First-principles data

Within harmonic transition-state theory on r²SCAN+rVV10//rev-vdW-DF2, the reaction MoCp(CO)2(NO)* → Mo(CO)2(NO)* + (Cp)* on Mo(321) precovered with 1.8 (Cp) per nm² (lateral cell area: 1.67 nm²) (remark: the same calculation in rev-vdW-DF2 missed its lab check on clean surfaces' barriers; the barrier may be far too high, as the path may not begin at the reactant's lowest pose; may be too fast, as any rise to the separated fragments isn't counted) is found to have a base-10 logarithm of the reaction probability per incident gas molecule at 300 °C, if not blocked by the layer of 0.0.

Within PBEsol, a free-standing (100) nanofilm (thickness 1.76 nm) of Pt (Fm-3m, No. 225) (decomposed using atomic-sphere projections, conduction along [011] at 300 K, film of 9 atomic planes) is found to have a fraction of the ballistic conductance carried by layer 1 from the top of 10.4 %, a fraction of the ballistic conductance carried by layer 2 from the top of 11.3 %, a fraction of the ballistic conductance carried by layer 3 from the top of 11.7 %, a fraction of the ballistic conductance carried by layer 4 from the top of 11.0 % and a fraction of the ballistic conductance carried by layer 5 from the top of 11.3 %.

Within LDA on r²SCAN+rVV10 geometries, a shorted SrRuO3(001)/BaTiO3(001)/SrRuO3(001) MFM stack (tetragonal P4mm ferroelectric, SrO electrode termination) (17-cation-layer film, TiO2 termination, biaxial epitaxial strain of -0.6%, SrRuO3 (cubic perovskite) strained to the film lattice, abrupt monodomain model) (remark: the same calculation in HSE06 missed its lab check; sensitive to spin; a band edge may be pinned at the Fermi level) is found to have an n-type Schottky barrier with polarisation pointing away from the interface of 0.86 eV, an electron Schottky barrier height with polarization pointing toward the interface of 0.06 eV, a hole injection barrier at the electrode from which the polarization points away of 0.91 eV and a p-type Schottky barrier with polarisation pointing towards the interface of 1.71 eV.

wurtzite AlN carrying Ca on the cation sublattice at 4.17% site occupancy and O on the anion sublattice at 4.17% site occupancy (zero pressure, one Al46Ca2N46O2 SQS) was studied in r²SCAN+rVV10, where its average effective coordination number of O equals 3.4 and its average length of bonds to O equals 1.897 Å.

Within r²SCAN+rVV10, a freestanding (100)-oriented Hf0.5Zr0.5O2 thin film 6 cation layers thick, cut from the ferroelectric orthorhombic Pca2_1 phase (polar axis: c, ordering: alternate Hf and Zr planes, adsorbate loading per face: 1 NH3 per 26 Å²) (remark: not checked against measurements) is found to have a cation interlayer relaxation Δd_1,2 vs. bulk (counted from the P+ surface) of 0.2 %, a cation interlayer relaxation Δd_2,3 vs. bulk (counted from the P+ surface) of 0.4 %, a cation interlayer relaxation Δd_3,4 vs. bulk (counted from the P+ surface) of 0.3 %, a cation interlayer relaxation Δd_4,5 vs. bulk (counted from the P+ surface) of 0.5 % and a cation interlayer relaxation Δd_5,6 vs. bulk (counted from the P+ surface) of 0.1 %.

Within PBEsol on rescaled r²SCAN geometries, a free-standing 0.77 nm thick (100) film of NiSi (Pnma) (12 atomic layers, both faces Si-terminated and cut 0.87 Å above the next Ni layer) (remark: this method missed its lab check on elements' work functions) is found to have a WF of 4.87 eV.

SiMe3(NHSiMe3) adsorbed on Si(100)-(2×1), with one Cl on each dimer atom (0.85 intact molecules per nm²) was studied in r²SCAN+rVV10, where its Bader net charge on the adsorbed molecule or its fragments equals 0.02 e and its ΔE_vac on adsorption equals 0.05 eV.

Within r2SCAN, C migration by the interstitial mechanism in HfO2 (Pca21) (path: the lowest for long-range travel along one line, charge +4) (remark: a rival form or path lies close; not checked against measurements) is found to have a migration volume (positive if pressure raises the barrier) of -2.8 Å³, a strain derivative of the migration barrier for biaxial strain in the (001) plane (tensile positive) of 48 meV/% and a slope of the hopping barrier versus tensile strain for uniaxial loading along [100] of 39 meV/%.

Si-rich a-SiN:H (13% H) containing one added Na atom (charge q = +1, E_F − E_VBM = E_g/2, mean of the per-cell minimum-energy sites) was studied in HSE06 on r²SCAN geometries (remark: not checked against measurements; the glass is a bond-switching model), where its E_sol (ref. free Na atom) equals -1.76 eV.

Within optB88-vdW//rev-vdW-DF2, SiF3(ads) on Ir(211) (remark: the same calculation in rev-vdW-DF2 missed its lab check) is found to have a ΔE_f (vs. HF(g), SiH4(g), H2(g)) of -5.41 eV.

an O vacancy with added 2 F near the interface of amorphous Al2O3 on amorphous InGaZnO4 (2.4 Å into the amorphous InGaZnO4 from interface 1) was studied in HISS (remark: one site in one model; a nearby site is lower; a lower state of another sort isn't counted; a lower structure may be missing; not checked against measurements), where its passivation energy with respect to molecular F2 for E_F at midgap of amorphous InGaZnO4 (exothermic < 0) equals -6.23 eV and its passivation reaction energy (negative if exothermic) from 2 HF, releasing H2, Fermi level at mid-gap of amorphous InGaZnO4 equals -0.15 eV.

the gas-phase ligand exchange MoH2Cp2 + SiH3N(CH3)2 → MoH(N(CH3)2)Cp2 + SiH4 was studied in transition-state theory with Eckart tunneling on ωB97M-V//ωB97X-D3(BJ) (remark: not checked against measurements; part of the path wasn't followed, so the barrier may be higher), where its log10 of the fraction of collisions leading to reaction at 100 °C (high-pressure limit) equals -40.5, its log10 of the fraction of collisions leading to reaction at 200 °C (high-pressure limit) equals -33.4, its log10 of the fraction of collisions leading to reaction at 300 °C (high-pressure limit) equals -28.8 and its log10 of the fraction of collisions leading to reaction at 400 °C (high-pressure limit) equals -25.5.

Tricarbonyl(1,3-cyclohexadiene)ruthenium adsorbed on a full inhibitor layer of pyridine (bound by pyridine → C5H4N* + ½ H2; 4.5 per nm²), less one molecule per cell, on clean (100) surface of TiN (slab cell with a surface area of 1.78 nm²) was studied in rev-vdW-DF2//r²SCAN+rVV10 (remark: not checked against measurements), where its non-dissociative adsorption energy (negative if bound) equals -0.33 eV.

Within ωB97M-V//ωB97X-D3(BJ), the gas-phase oxidative addition Ir(EtCp) + SiH2Cl2 → IrH(SiHCl2)(EtCp) (remark: this method missed its lab check on transition metals' reaction enthalpies; strong spin-orbit coupling is left out) is found to have an enthalpy of reaction at 298 K of -359.1 kJ mol⁻¹, a reaction Gibbs free energy (T = 100 °C, p = 1 bar) of -282.8 kJ mol⁻¹, a reaction Gibbs free energy (T = 200 °C, p = 1 bar) of -261.8 kJ mol⁻¹, a reaction Gibbs free energy (T = 300 °C, p = 1 bar) of -240.9 kJ mol⁻¹ and a reaction Gibbs free energy (T = 400 °C, p = 1 bar) of -220.2 kJ mol⁻¹.

Within r2SCAN, a Zn atom (with a share of the trapped electrons; neighbours O at 1.91, 2.12 and 2.13 Å; nearest metal Zn at 2.39 Å; 4.11 Å from the defect) at interstitial H (charge -1; as a hydroxyl; nearest metals Zn at 2.3 Å, Zn at 2.4 Å, Zn at 2.8 Å, Zn at 2.8 Å and In at 2.8 Å) in amorphous In-Ga-Zn-O (In:Ga:Zn = 5:1:6) (remark: a learned potential made the glass; it may ionize in a larger cell; metals trap two of the electrons, and in HSE06 such forms are almost never as stable as charge +1; includes a lasting rearrangement of the glass) is found to have a sphere-projected s population difference for the same atom (defective minus defect-free) of 0.08.

Within harmonic transition-state theory on RPBE//rev-vdW-DF2, the reaction CH2N* → CH2* + N* on Si-terminated ZrSi2(021) (axes c < a < b) is found to have a log10 of the rate constant of the forward reaction in s⁻¹ at 200 °C of 5.0, a log10 of the rate constant of the forward reaction in s⁻¹ at 300 °C of 6.4, a log10 of the rate constant of the forward reaction in s⁻¹ at 400 °C of 7.4 and a log10 k_b (s⁻¹ per site, unit coverages) at 300 °C of 0.9.

the aqueous oxidation of the Si-Si bond of SiH-Si across the dimer of a nine-atom cage cut from Si(100) and capped with H (a cluster model of silicon) by H2O2 (reactants plus 3 explicit H2O, etchant conc. 1 M, multistep oxidative route) was studied in PBE0-D3(BJ)/SMD//B3LYP-D4 (remark: this method missed its lab check; in ωB97M-V/SMD it lies below a neighboring minimum, so is no barrier from that side), where its ΔG(separated reactants → TS1) for Si-O formation with 2 H transfers at 25 °C equals 101.8 kJ mol⁻¹.

Within r²SCAN+rVV10, SrHfO3 perovskite ((111) epilayer, 0% equibiaxial strain, Pnma) (remark: not checked against measurements) is found to have an energy of the strained cell relative to the stress-free cell of 0.1 meV per formula unit and a mean biaxial stress (negative if compressive) of 0.2 GPa.

Within HSE06 on r²SCAN geometries, an O atom (bonded to 2 In and 1 Zn; 3.34 Å from the defect) at interstitial H (charge -1; as H on metal; nearest metals Zn at 1.8 Å, In at 1.9 Å, Ga at 2.9 Å, Zn at 3.1 Å and In at 3.1 Å) in amorphous In-Ga-Zn-O (In:Ga:Zn = 3:2:1) (remark: such values missed their lab check; a learned potential made the glass; usually not the lowest form at this charge) is found to have a ¹⁷O quadrupolar coupling constant C_Q of 5.36 MHz.

the gas-phase reaction ZrCpH3 → ZrCpH2 + H was studied in a collision-limit estimate on ωB97M-V//PBE0-D3(BJ) (remark: not checked against measurements), where its upper limit of log10 k∞ (k∞ in s⁻¹) at 200 °C equals -17.5, its upper limit of log10 k∞ (k∞ in s⁻¹) at 300 °C equals -11.6 and its upper limit of log10 k∞ (k∞ in s⁻¹) at 400 °C equals -7.4.

Within RPBE//r²SCAN+rVV10, the reaction H(g) → H(surface) on initially clean NiAl(110) after adsorption of 1.1 H atoms per nm² (A = 0.92 nm² per surface cell) (remark: r2SCAN+rVV10 missed its lab check) is found to have an avg. reaction energy, zero to current coverage of -2.45 eV.

Within optB88-vdW//r²SCAN+rVV10, MoOCl4 adsorbed on a full inhibitor layer of butylphosphonic acid (bound by BuPO3H2 → PC4H10O3* + ½ H2; 5.4 per nm²) on bare W(110) (1.48 nm² cell) (remark: not checked against measurements; the adsorbed precursor is ionized, so this holds only at about one per cell) is found to have a non-dissociative adsorption energy (negative if bound) of -2.24 eV.

Within PBE0-D3(BJ)//ωB97X-D3(BJ), H⁺ fragment ion production via e⁻ + CF3OCH3 → CF3OCH2 + H⁺ + 2e⁻ in the gas phase (parent molecule: methyl trifluoromethyl ether) is found to have a thermochemical threshold E_th(0 K) of 17.75 eV.

SnAuCu (I4/mmm, No. 139) was studied in r²SCAN + spin-orbit coupling (remark: not checked against measurements), where its Fermi surface area (both spin channels included) equals 27.6 Å⁻², its ⟨v_F⟩ equals 11.5 ×10⁵ m/s and its electronic density of states at the Fermi energy, N(E_F) equals 0.293 states/(eV atom).